First-principles data

Task: estimate the r²SCAN+D3(BJ) result for KHI$_2$ in I4/mcm.
Answer: static ε$_r$ 9.1